Computed values

| Formula | Space group | Case | Method | Remark | Result |
|---|---|---|---|---|---|
| beta-Si3N4 | - | C at an interstitial site, spin state with total moment 2 μB for defect charge 0 and 1 μB for defect charge -1 | DD-r2SCAN | - | transition level above valence band (0/-1) 3.10 eV; transition level below conduction band (0/-1) 3.86 eV |
| zincblende Si0.5Ge0.5 | - | Co substituting for Si, chemically ordered alloy, total spin moment of 1 μ_B in the 0 charge state and 2 μ_B in the -1 charge state | HISS | may be a broken-symmetry spin state; this method missed its lab check | transition level above valence band (0/-1) 0.40 eV; transition level below conduction band (0/-1) 0.96 eV |
| zincblende GaAs | F-43m | W at an interstitial site, ground-state configuration in each charge state | DFT-HSE06 | - | transition level above valence band (+2/+1) 0.47 eV; pressure coefficient of the transition level's height above the valence band (+2/+1) -24 meV/GPa; pressure coefficient of the transition level's depth below the conduction band (+2/+1) 141 meV/GPa |
| ferroelectric orthorhombic HfO2 | - | Si substituting for O, Wyckoff 4a site, coordinated by 3 Hf and 1 O, mean neighbour distance 2.21 Å | r2SCAN with HSE06 band edges | the host's gap may be too narrow | transition level above valence band (0/-2) 4.59 eV; transition level below conduction band (0/-2) 1.49 eV |
| anatase (TiO2) | - | Ar at an interstitial site | r2SCAN with HSE06 band edges | the carriers may be the host's own; a lower state may be missing; the guest may have taken a host atom's site; the host's gap is unsure; the carriers probably lie mostly on the host's atoms | transition level above valence band (+2/0) 1.95 eV; transition level below conduction band (+2/0) 1.68 eV |
| 3C-SiC | F-43m | Pt substituting for C | r2SCAN with HSE06 band edges | spin-orbit coupling matters here, and is left out; less sure for a partly filled d or f shell; a charge may not be stable | transition level above valence band (+2/+1) 1.89 eV; transition level below conduction band (+2/+1) 0.33 eV; transition level above valence band (+1/0) 2.13 eV; transition level below conduction band (+1/0) 0.09 eV |
| zincblende InP | F-43m | C substituting for In | DD-RSH-CAM | this method missed its lab check | transition level above valence band (+1/0) 1.07 eV; transition level below conduction band (+1/0) 0.38 eV |
| rutile GeO2 | P42/mnm | As on Ge's site | DD-RSH-CAM | a lower state may be missing; the host's gap may be too wide; this method missed its lab check | transition level above valence band (+1/-1) 4.74 eV; transition level below conduction band (+1/-1) 0.50 eV |
| single N-for-O substitution in an amorphous oxide with cation composition In:Ga:Zn = 3:1:2 | - | averaged over sites | DFT-HSE06 | a learned potential made the glass; not checked against measurements, and a related check on crystals missed | transition level above valence band (+1/-1) 1.63 eV |
| ordered InAs0.25P0.75 | P-43m | Ti at an interstitial site, chemically ordered alloy | r2SCAN+rVV10 with HSE06 band edges | a lower state may be missing; less sure for a partly filled d or f shell; a charge may not be stable; an unsure finite-size correction | transition level above valence band (+4/+3) 0.24 eV; transition level below conduction band (+4/+3) 0.91 eV |
| ordered Hf0.5Zr0.5O2 | P21 | P at an interstitial site, chemically ordered alloy | DD-RSH-CAM | a lower state may be missing; the guest may have taken a host atom's site; this method missed its lab check | transition level above valence band (-1/-3) 4.74 eV; transition level below conduction band (-1/-3) 2.01 eV |
| α-quartz SiO2 | P3221 | H-C pair (H(i)–C(O)), spin state with total moment 0 μB for defect charge +1 and 1 μB for defect charge 0 | HISS | this method missed its lab check | transition level above valence band (+1/0) 2.20 eV; transition level below conduction band (+1/0) 6.78 eV |
| BN | F-43m | Mn substituting for B, ground-state configuration in each charge state | DD-r2SCAN | the spin is unsure; not checked against measurements | transition level above valence band (+1/0) 1.91 eV; pressure coefficient of the transition level's height above the valence band (+1/0) 13 meV/GPa; pressure coefficient of the transition level's depth below the conduction band (+1/0) -9 meV/GPa |
| (C_Se–V_Se) pair, both in one Se plane, in free-standing trigonal-prismatic (2H) monolayer WSe2 | - | - | r2SCAN+rVV10 | such values missed their lab check | transition level above valence band (-1/-2) 1.94 eV; transition level below conduction band (-1/-2) -0.24 eV; transition level relative to the vacuum level (-1/-2) -3.40 eV |
| wurtzite AlN | P63mc | Mg on Al's site next to O on N's site, in its lowest form at each charge | HSEsol | not checked against measurements | transition level above valence band (+1/0) 0.07 eV; pressure coefficient of the transition level's height above the valence band (+1/0) -4 meV/GPa; pressure coefficient of the transition level's depth below the conduction band (+1/0) 47 meV/GPa |
| A-type La2O3 | - | Se substituting for O, Wyckoff 1a site, coordinated by 6 La and 6 O, mean neighbour distance 2.94 Å | DD-RSH-CAM | not converged with the cell's size; r2SCAN misplaces the host's 4f levels; the host's gap may be too wide | transition level above valence band (0/-1) 5.63 eV; transition level below conduction band (0/-1) 0.65 eV |
| hafnon (HfSiO4) | - | vacancy-F pair (V(O)–F(O)), ground-state configuration in each charge state | DFT-HSE06 | its two charges lie on unlike sites or axes; not checked against measurements | transition level above valence band (+1/-1) 5.62 eV; pressure coefficient of the transition level's height above the valence band (+1/-1) 9 meV/GPa; pressure coefficient of the transition level's depth below the conduction band (+1/-1) 16 meV/GPa |
| 2H-MoSe2 | - | Ta at an interstitial site | r2SCAN+rVV10 with HSE06 band edges | a lower state may be missing; spin-orbit coupling matters here, and is left out; less sure for a partly filled d or f shell | transition level above valence band (+2/-1) 1.01 eV; transition level below conduction band (+2/-1) 0.39 eV |
| MgAl2O4 spinel | Fd-3m | As on O's site | DFT-HSE06 | the host's gap may be too narrow; not checked against measurements | transition level above valence band (+1/0) 3.60 eV; transition level below conduction band (+1/0) 3.58 eV; transition level above valence band (0/-1) 4.24 eV; transition level below conduction band (0/-1) 2.95 eV |
| monoclinic As2Se3 | P21/c | interstitial P | G₀W₀@r2SCAN + r2SCAN+rVV10 relaxation energies | a lower state may be missing; a charge may not be stable; not converged with the cell's size; not checked against measurements | transition level above valence band (+1/0) 0.90 eV; transition level above valence band (0/-1) 0.92 eV |
| bixbyite In2O3 | - | Ce substituting for In, Wyckoff 24d, CN = 6 (O), d_avg = 2.19 Å | r2SCAN with HSE06 band edges + a polaron self-interaction correction | less sure for a partly filled d or f shell; the host's gap may be too narrow; not checked against measurements | transition level above valence band (+1/0) 2.05 eV; transition level below conduction band (+1/0) 0.55 eV |
| molybdenite (MoS2) | P63/mmc | Li substituting for Mo | G₀W₀@r2SCAN + r2SCAN+rVV10 relaxation energies | a charge may not be stable; a lower state may be missing; an unsure finite-size correction; a doubtful quasiparticle; not converged with the cell's size; not checked against measurements | transition level above valence band (-2/-3) 1.55 eV |
| nickel adatom on free-standing single-layer 1T-SnSe2 | - | - | rev-vdW-DF2 | such values missed their lab check | transition level above valence band (+2/+1) -0.57 eV; transition level below conduction band (+2/+1) 1.29 eV; transition level relative to the vacuum level (+2/+1) -6.75 eV; transition level above valence band (+1/0) 0.11 eV; transition level below conduction band (+1/0) 0.61 eV; transition level relative to the vacuum level (+1/0) -6.07 eV |
| diamond cubic Si | Fd-3m | Se-Sb pair (Se(Si)–Sb(Si)), spin state with total moment 0 μB for defect charge +1 and 1 μB for defect charge 0 | DD-r2SCAN | it has rearranged away from the named sites | transition level above valence band (+1/0) 0.96 eV; transition level below conduction band (+1/0) 0.19 eV |
| rhombohedral YOF | - | N at an interstitial site | DFT-HSE06 | a lower state may be missing; the host's gap may be too narrow; this method missed its lab check | transition level above valence band (+2/+1) 2.11 eV; transition level below conduction band (+2/+1) 4.52 eV; transition level above valence band (+1/-1) 2.88 eV; transition level below conduction band (+1/-1) 3.75 eV |
| InGaZnO4 | P2/m | F-F pair (F(i)–F(O)), cations ordered, energetically most favourable configuration at each charge | DFT-HSE06 | its two charges lie on unlike sites or axes; not checked against measurements | transition level above valence band (+1/0) 0.51 eV; pressure coefficient of the transition level's height above the valence band (+1/0) -15 meV/GPa; pressure coefficient of the transition level's depth below the conduction band (+1/0) 38 meV/GPa |
| B-Nb2O5 | - | Mo at an interstitial site | DD-RSH-CAM | a lower state may be missing; the guest may have taken a host atom's site; less sure for a partly filled d or f shell; this method missed its lab check | transition level above valence band (+5/+3) 3.20 eV; transition level below conduction band (+5/+3) 1.76 eV |
| vacancy of Ge in unsupported monolayer GeS in the puckered phase | - | - | r2SCAN+rVV10 | the carrier is lower when delocalised; an unsure charge correction; such values missed their lab check | transition level above valence band (+2/+1) -1.08 eV; transition level below conduction band (+2/+1) 3.06 eV; transition level relative to the vacuum level (+2/+1) -6.42 eV |
| rutile SnO2 | P42/mnm | W substituting for Sn | DFT-HSE06 | spin-orbit coupling matters here, and is left out; less sure for a partly filled d or f shell; the host's gap may be too narrow | transition level above valence band (+2/+1) 1.96 eV; transition level below conduction band (+2/+1) 0.90 eV |
| beta-Ga2O3 | - | oxygen divacancy (V(O)–V(O)), 3-fold Ga-coordinated O site (mean distance 1.91 Å) and 3-fold Ga-coordinated O site (mean distance 1.87 Å), total magnetic moment 1 μB for q = +1 and 0 μB for q = 0, metastable configuration for q = 0 | DFT-r2SCAN | one charge is never the lowest (negative U); this method missed its lab check | transition level above valence band (+1/0) 2.36 eV; transition level below conduction band (+1/0) 0.66 eV |
| alpha-Al2O3 | R-3c | P substituting for O, spin state with total moment 0 μB for defect charge +7 and 1 μB for defect charge +6 | DD-r2SCAN | it has rearranged away from the named sites; one charge is never the lowest (negative U); the same atoms are lower as another defect; an unsure charge correction | transition level above valence band (+7/+6) 4.47 eV; transition level below conduction band (+7/+6) 5.68 eV |
| wurtzite BeO | P63mc | interstitial Cl | r2SCAN with HSE06 band edges | a lower state may be missing; the guest may have taken a host atom's site; the host's gap may be too narrow; the carriers probably lie mostly on the host's atoms | transition level above valence band (+1/-1) 4.84 eV; transition level below conduction band (+1/-1) 4.72 eV |